Simulation summary

Compound, Symmetry, System, Functional, Remark, Result
Al3YN4, "Cm, monoclinic", "B dopant on an Al site (B_Al), ordered compound, not a random alloy, Wyckoff site 2a, 4 × N at d_avg = 1.92 Å", r²SCAN, this charge state isn't settled, "local moment on the B atom (charge +3, in its PAW sphere) -0.02 μB"
hafnium dioxide (HfO2), "P4_2/nmc, tetragonal", B dopant on a Hf site (B_Hf), r²SCAN, this charge state isn't settled, "local moment on the B atom (charge +2, in its PAW sphere) -0.01 μB"